First-principles data

SbSeS5 (space group P1) by G₀W₀@r2SCAN (with r2SCAN's spin-orbit coupling added) -> computed least direct gap by G0W0 with spin-orbit coupling 2.70 eV, computed excess of the least direct gap over the band gap by G0W0 with spin-orbit coupling 0.01 eV